First-principles data

the hafnium gallium phosphide Hf2GaP (space group P63/mmc, hexagonal) was studied in LAK, where its mean atomic volume equals 19.5 Å³/atom.
Within HSE, the lutetium ruthenium boride LuRu3B (space group Pm-3m, cubic) is found to have a mean atomic volume of 14.1 Å³/atom.